* Na-for-Ru substitution in amorphous Ru50Ti50, averaged over sites: RPBE on r2SCAN geometries (remark: the same calculation in r2SCAN missed its lab check; a learned potential made the glass; some hops end in hardly any well; only 1 site gave a value; sites were chosen for an easy hop of the host's atom) activation energy of the vacancy hop relative to Ru's own (barrier difference less binding) -0.73 eV
* shorted metal-insulator-metal capacitor with MoSi2(110) electrodes and a wurtzite ZnO(0001) dielectric, thickness of 8 cation monolayers, tetragonal MoSi2 clamped to the film in plane, abrupt single-domain approximation: PBEsol with a finer k-mesh on r2SCAN+rVV10 geometries (remark: the same calculation in HSE06 missed its lab check; the electrode is strained by up to 5.6%; carriers spilled into the film in r2SCAN+rVV10, so barriers and fields reflect a pinned band edge, not the interface) electron barrier (interface that the polarization points away from) -0.75 eV, electron barrier (interface that the polarization points toward) -0.08 eV, hole barrier (interface that the polarization points away from) 1.46 eV, hole barrier (interface that the polarization points toward) 0.78 eV
* a-HfO2-coated MoS2 monolayer, O atom (bonded to 1 O at 1.46 Å and 2 Hf at 2.25 to 2.26 Å; 0.0 Å from the defect's centre; 1.5 Å into the amorphous HfO2 from the interface) at an O dangling bond (backed by three Hf) (charge +1; 1.5 Å into the amorphous HfO2 from the interface) in a stack: PBEsol ΔSCF on HSE06+D3(BJ) geometries (remark: atoms' shifts narrowly missed their lab check; one small model of the interface; the defect has rebonded away from its first site) core-level O 1s binding-energy shift (relative to the mean line inside the amorphous HfO2 without the defect) 2.26 eV, initial-state part of the O 1s shift (relative to the mean line inside the amorphous HfO2 without the defect) 2.60 eV, final-state (screening) part of the O 1s shift (relative to the mean line inside the amorphous HfO2 without the defect) -0.34 eV
* w-aluminum nitride, Re(Al), spin-polarized, total moment 0 μB at charge state +4 and 1 μB at charge state +3: HSE06 (remark: an unsure charge correction; such values missed their lab check) emission width at 0 K (electron capture at charge +4) 0.54 eV
* Ru2Al3 (I4/mmm), freestanding [110]-oriented nanowire, 0.63 nm in diameter,, modeled as a periodic Al6Ru4 cell of 10 atoms: RPBE on rescaled r2SCAN geometries largest atomic magnetic moment 0.38 μB, lowest atomic magnetic moment (negative if opposed to the largest) 0.00 μB, net sum of the atomic magnetic moments (per 10-atom cell) 1.52 μB
* rutile germanium dioxide, Al(Ge), spin-polarized, total moment 1 μB at charge state 0 and 0 μB at charge state -1: DD-r2SCAN (remark: such values missed their lab check) effective phonon energy (charge 0, along the 0/-1 configuration coordinate) 40 meV, relaxation energy (charge -1, from the geometry of charge 0) 1.51 eV, Huang Rhys factor (charge -1, from the geometry of charge 0) 30, effective phonon energy (charge -1, along the 0/-1 configuration coordinate) 45 meV, emission width at 0 K (electron capture at charge 0) 0.66 eV
* rhodium aluminide (Pm-3m), Fe diffusing by the vacancy mechanism, Al-site species + V_Al pair, chemical-potential range cut off by elemental precipitation or spontaneous vacancies, stability against other compounds not imposed: PBEsol on r2SCAN geometries (remark: the same calculation in r2SCAN missed its lab check; diffusion in real samples may be far faster) activation energy of diffusion with equilibrium vacancies (Rh-rich) 2.75 eV, activation energy of diffusion with equilibrium vacancies (Al-rich) 4.69 eV
* F-terminated amorphous HfO2 (6.7 F nm⁻²), Si atom (bonded to 4 F, and to O of the surface) of intact adsorbed SiF4, coverage 0.84 × 10¹⁴ cm⁻²: r2SCAN ΔSCF on r2SCAN+rVV10 geometries (remark: not checked against measurements; one small patch, and a learned potential made the glass; the surface is metastable, as it has a lower form; a bond of the surface opens) core-level Si 2p3/2 binding-energy shift (relative to Si bonded to 4 F in gaseous SiF4) -2.40 eV, initial-state part of the Si 2p3/2 shift (relative to Si bonded to 4 F in gaseous SiF4) -0.33 eV, final-state (screening) part of the Si 2p3/2 shift (relative to Si bonded to 4 F in gaseous SiF4) -2.07 eV
* a-InGaZnO (In:Ga:Zn = 3:2:1), In atom (with a share of the trapped electrons; neighbours O at 2.11, 2.18 and 2.21 Å; nearest metal In at 2.88 Å; 1.95 Å from the defect) at an O vacancy holding one H (charge -1; as H on metal; the missing O was bonded to 3 In; nearest metals In at 1.9 Å, In at 2.0 Å, In at 2.4 Å, In at 3.0 Å and Ga at 3.5 Å): HSE06 on r2SCAN geometries (remark: such values missed their lab check, which had only other elements; a learned potential made the glass; metals trap two of the electrons, and in HSE06 such forms are almost never as stable as charge +1) quadrupole coupling C_Q of ¹¹⁵In 338 MHz, field-gradient asymmetry η 0.40
* clean Al(100) surface after uptake of 0.8 Br atoms/nm², reaction Br(g) → Br(surface), 1.27 nm² supercell: RPBE//r2SCAN+rVV10 (remark: r2SCAN+rVV10 missed its lab check) mean reaction energy (from zero up to this coverage) -2.53 eV
* gaseous AsMe2(NHtBu), name: (tert-butylamino)dimethylarsine: ωB97M-V without VV10//ωB97X-D3(BJ) dipole moment 1.06 D
* otherwise H-terminated Ge(110), reaction Br* + H* → HBr(g) (recombinative desorption) at two top atoms that face each other across a trough (Ge-Br and Ge-H), 1.36 nm² supercell: rev-vdW-DF2//r2SCAN+rVV10 (remark: not checked against measurements) reaction energy (to the separated products) 2.33 eV, reaction energy (to the adsorbed products, before desorption) 2.04 eV, desorption energy of the gaseous product 0.29 eV
* reaction Al(C2H5)2(Cp)* → Al(C2H5)(Cp)* + C2H5* on Al/Ni-terminated NiAl(110): harmonic transition-state theory on r2SCAN+rVV10//rev-vdW-DF2 (remark: the same calculation in rev-vdW-DF2 missed its lab check on barriers; an adsorbate's ring lies on the surface, and has nearly left its metal) log10 of the forward rate constant in s⁻¹ (200 °C) 6.5, log10 of the forward rate constant in s⁻¹ (300 °C) 7.6, log10 of the forward rate constant in s⁻¹ (400 °C) 8.5
* gas-phase Rh(hfac)(CO)2 + CH3OH ⟶ Rh(CH3O)(CO)2 + Hhfac, Hhfac: hexafluoroacetylacetone (enol), hfac: hexafluoroacetylacetonate: collision-limit rate theory on r2SCAN-D4//ωB97X-D3(BJ) (remark: the same calculation in ωB97M-V missed its lab check on rates; no saddle was found, and the real rate may be far lower) log10 of an upper bound on the rate constant in cm³ molecule⁻¹ s⁻¹ (100 °C, high-pressure limit) -28.5, log10 of an upper bound on the rate constant in cm³ molecule⁻¹ s⁻¹ (200 °C, high-pressure limit) -23.9, log10 of an upper bound on the rate constant in cm³ molecule⁻¹ s⁻¹ (300 °C, high-pressure limit) -21.0, log10 of an upper bound on the rate constant in cm³ molecule⁻¹ s⁻¹ (400 °C, high-pressure limit) -18.9
* beta-Ga2O3 (C2/m), N on O's site next to Zn on Ga's site, in its lowest form at each charge: DD-r2SCAN (remark: the pair may not be bound; not checked against measurements) lowest principal value of the elastic dipole (positive if it expands the crystal) (charge -2, Fermi level at the valence band top) 8.1 eV, middle principal value of the elastic dipole (positive if it expands the crystal) (charge -2, Fermi level at the valence band top) 11.1 eV, highest principal value of the elastic dipole (positive if it expands the crystal) (charge -2, Fermi level at the valence band top) 12.7 eV
* Si-O bond cleavage of the Si(CH2CH2CF3)(CH3)2-OSiH3 cluster for a silylated oxide or low-k film, via acid hydrolysis by H3O⁺ in water, microsolvated by 3 extra waters, 1 mol/L etchant, direct reaction without forming an adduct, not the most favorable path found: LC-ωPBE-D3(BJ)/SMD//B3LYP-D4 (remark: this method missed its lab check; probably too high, as the hydronium must stay beside the bond) Gibbs energy barrier at 25 °C (largest rise from the reactants or any minimum reached first) 110.5 kJ/mol
* amorphous ternary oxide containing indium and zinc in a mole ratio of 2 to 1, In atom (neighbours O at 2.03, 2.07, 2.15, 2.22 and 2.37 Å; nearest metal In at 3.24 Å; 2.33 Å from the defect) at an O vacancy (charge +2; the missing O was bonded to 3 In; nearest metals In at 2.3 Å, In at 2.7 Å, In at 2.8 Å, Zn at 2.9 Å and Zn at 3.0 Å): LAK ΔSCF on r2SCAN geometries (remark: not checked against measurements; a learned potential made the glass; includes a lasting rearrangement of the glass; without the cell's charged background, about 0.2 eV higher per unit of positive charge) core-level In 3d binding-energy shift (relative to its element's mean in the defect-free film) 0.23 eV
* ordered Hf0.5Zr0.5O2 (Pc), Mn(Hf), polar orthorhombic phase, Hf and Zr in alternate (001) planes, charge -2, spin 5/2, about C1 symmetry, nucleus: Zr with 7 O at 2.06 to 2.26 Å, 3.43 Å from the atom with the most spin: PBEsol on HSE06 geometries (remark: not checked against measurements) quadrupole coupling eQVzz/h of ⁹¹Zr -16.5 MHz
* bilayer of HfSSe (S-Hf-Se from the bottom) on GaSe sliding from AbbA BaC to AbbA CbA stacking, stacking order: bottom → top, anions: uppercase, in-plane lattices: strained to match: r2SCAN+rVV10 (remark: not checked against measurements) lattice constant 3.720 Å, biaxial strain of the GaSe layer -0.84 %, biaxial strain of the HfSSe (S-Hf-Se from the bottom) layer 0.89 %, magnitude of the electrostatic potential step across a lone HfSSe layer on this lattice 0.071 V, change in the electrostatic potential step (vacuum above minus below) 18.8 mV, switchable 2D polarization (half the magnitude of the change in the vertical dipole per area) 0.083 pC/m
* clean TiN(100) surface, surface Ti atom (bonded to 5 N, and to F of the adsorbate; level with the adsorbate-free surface's top heavy atom; one of 4 alike) beside intact adsorbed TiF4, coverage 0.86 × 10¹⁴ cm⁻²: r2SCAN on r2SCAN+rVV10 geometries Bader charge of Ti (ground state) 1.87 e, Bader charge of Ti (with the core hole, counting its charge) 1.50 e
* TiAlN2 (I41/amd), Cl migration by the interstitial mechanism, at rest Cl takes a site of N and pushes that atom out, at the highest saddle for diffusion in three dimensions, Cl next to 2 Al and 2 Ti and 4 N, host N displaced off the lattice sites: r2SCAN Bader charge of Cl -0.84 e, Bader volume of Cl 13.5 Å³
* titanium (P63/mmc), P–vacancy complex, phosphorus uptake from gaseous P2 at a site bordered by 12 Ti, counting the cost of creating the vacancy: r2SCAN+rVV10 on rescaled r2SCAN geometries (remark: not checked against measurements) solution energy (without zero-point energy) -2.99 eV, solution energy (with zero-point energy from r2SCAN) -2.98 eV
* third transition state in the aqueous cleavage of the Si-Ge bond of SiH(GeH3)(OH)-GeH3 (a cluster model of SiGe) by F⁻ with NH4⁺, 3 further explicit waters, etchant at 1 mol/L, its parts already together, associative path; at this point: H transfer: ωB97M-V/SMD//B3LYP-D4 intrinsic atomic orbital charge on the central Si 1.30 e, intrinsic atomic orbital charge on the leaving Ge -0.14 e
* Ge-N bond-breaking reaction in wet etching of an oxidized germanium nitride surface (modeled as the cluster GeF3-NHGe(OH)3) by aqueous H3PO4, 3 added explicit waters, c(etchant) = 1 mol/L, along the associative path: PBE0-D3(BJ)/SMD//B3LYP-D4 (remark: this method missed its lab check) Gibbs energy of the reactant complex relative to the separated reactants (25 °C) 16.8 kJ/mol, Gibbs energy of the first intermediate relative to the separated reactants (adduct, 25 °C) -33.9 kJ/mol, Gibbs energy of the second transition state relative to the separated reactants (H transfer, 25 °C) -14.7 kJ/mol, Gibbs energy of the second intermediate relative to the separated reactants (adduct, 25 °C) -24.2 kJ/mol, Gibbs energy of the third intermediate relative to the separated reactants (adduct, 25 °C) -66.2 kJ/mol, Gibbs energy of the fourth transition state relative to the separated reactants (H transfer, 25 °C) -68.6 kJ/mol